Computed values

Within HSE06, a regular Si-Si bond with added 2 Cl near the interface of SiO2 on Si(001) (model 2) (1.9 Å into the Si from interface 1) (remark: one site in one model; its depth differs with its charge; not checked against measurements) is found to have a passivation reaction energy (negative if exothermic) exchanging atoms with Cl2 molecules (Fermi level at mid-gap of Si) of -1.36 eV and a passivation reaction energy (negative if exothermic) from 2 HCl, releasing H2 (Fermi level at mid-gap of Si) of 0.60 eV.

The Si_As-Si_Ga associate in zinc-blende gallium monoarsenide (F-43m, #216) (in its lowest form at each charge) was studied in HSE06, where its relaxation volume (charge 0) equals -5.3 Å³, its slope of the formation energy with tensile biaxial strain in the (001) plane (charge 0) equals 27 meV/%, its slope of the formation energy with tensile strain under uniaxial stress along [110] (charge 0, minimum over orientations) equals 13 meV/% and its slope of the formation energy with tensile strain under uniaxial stress along [110] (charge 0, maximum over orientations) equals 14 meV/%.

the gas-phase formation of SnBrCl and HCl from SnCl2 and HBr by protonolysis was studied in PW6B95-D3(BJ)//ωB97X-D3(BJ), where its reaction enthalpy at 298 K equals -12.5 kJ/mol.

Within LAK on r2SCAN geometries, an O atom (bonded to 3 In; 2.92 Å from the defect) at an O vacancy (charge +2; the missing O was bonded to 3 In and 1 Zn; nearest metals Zn at 2.1 Å, In at 2.5 Å, In at 2.6 Å, In at 2.8 Å and Zn at 3.1 Å) in a-InGaZnO (In:Ga:Zn = 5:1:3) (remark: such values missed their lab check; a learned potential made the glass; includes a lasting rearrangement of the glass) is found to have a quadrupole coupling C_Q of ¹⁷O of 4.25 MHz.

Within RPBE//rev-vdW-DF2, SiCl4* → SiCl3* + Cl* on Co/Si-terminated CoSi(100) with 1.9 EtCp/nm² preadsorbed (1.56 nm² cell) (remark: DFT didn't follow the whole path; the reactant is unbound in this method, so this means little) is found to have an activation barrier from the adsorbed reactant of 0.75 eV.

the aqueous oxidation of the Si-H bond of Si(OH)-H on an edge of a ten-atom cage cut from silicon and capped with H, as on a (100) face (a cluster model of silicon) by peracetic acid with HF (3 further explicit waters, etchant at 1 mol/L, its parts already together, multistep oxidation) was studied in ωB97M-V/SMD//B3LYP-D4 (remark: this method missed its lab check), where its Gibbs energy of the reactant complex relative to the separated reactants (25 °C) equals 22.8 kJ/mol, its Gibbs energy of the first transition state relative to the separated reactants (Si-O forms and 2 H transfers, 25 °C) equals 49.0 kJ/mol, its Gibbs energy of the intermediate relative to the separated reactants (adduct, 25 °C) equals 30.7 kJ/mol, its Gibbs energy of the second transition state relative to the separated reactants (H-O forms, Si-H breaks, O-O breaks and 4 H transfers, 25 °C) equals 100.2 kJ/mol and its Gibbs energy of the product complex relative to the separated reactants (25 °C) equals -436.5 kJ/mol.

The Al_Hf-Cu_i associate in baddeleyite-type hafnium(IV) oxide (charge +3, spin 1/2, about C1 symmetry, nucleus: O with 3 Hf at 2.05 to 2.14 Å, 2.53 Å from the atom with the most spin) was studied in HSE06, where its net p spin on the atom (in its PAW sphere) equals 0.104 electrons.

Within r2SCAN, H_i defect in amorphous In-Si oxide, cation ratio In:Si = 5:1 (remark: a learned potential made the glass; not checked against measurements; the RPA puts such levels lower in energy) is found to have a standard deviation over sites of the transition level (+1/-1, counting only the hydride at -1) of 0.14 eV.